{"compound": "WMoSi4", "space_group": "C2/m", "system": "(100) surface, 15.6 Å film", "method": "PBEsol", "E_surf [J m⁻²]": 2.71}
{"compound": "Ba3SrSi8", "space_group": "R32", "method": "r2SCAN+rVV10", "aggregate shear-wave velocity V_S [km s⁻¹]": 3.112, "Debye characteristic temperature from elastic data [K]": 352.6}